* Ba2InSbO6 (space group Fm-3m): r²SCAN+rVV10 work of adhesion to Ag(001) (r2SCAN+rVV10) 1.36 J/m^2, Wad/W_coh with Ag(001) (r²SCAN+rVV10) 0.53
* P21/c Ba3As14(010) on Ia-3 In2O3(110): r²SCAN+rVV10 work per unit area to separate the interface into two free surfaces 0.801 J/m^2, minimum atom–atom distance between film and substrate 2.47 angstrom, dipole-induced potential shift at the interface 0.626 eV
* rutile CoF2(100) contacted by bcc Mo(110): r²SCAN+rVV10 with HSE06 band edges (remark: this method failed a lab check: a barrier's change between two metals on one substrate) barrier height ΦBn 2.51 eV, barrier height ΦBp 2.46 eV
* defect chalcopyrite ZnIn2Se4(100) on an orthorhombic PbZrO3(001) substrate: r²SCAN+rVV10 with HSE06 band edges valence-band edge of ZnIn2Se4 above that of PbZrO3 -0.983 eV, conduction-band edge of ZnIn2Se4 above that of PbZrO3 -2.70 eV
* cubic SnTe(100) on a h-YInO3(10-10) substrate: r²SCAN+rVV10 with HSE06 band edges valence-band edge of SnTe above that of YInO3 3.34 eV, conduction-band edge of SnTe above that of YInO3 0.0199 eV
* Si2C2H3Cl5 (space group P-1): HSE06 hybrid DFT calculated minimum direct band gap 6.47 eV
* W(110) on BaO(001) (rock salt structure): r²SCAN+rVV10 separation between the metal and substrate slabs 2.38 angstrom
* cubic CsF(100) on top of zinc-blende ZnTe(110), fit 2: r²SCAN+rVV10 work per unit area to separate the interface into two free surfaces 0.134 J/m^2, minimum atom–atom distance between film and substrate 3.87 angstrom, dipole-induced potential shift at the interface -0.0489 eV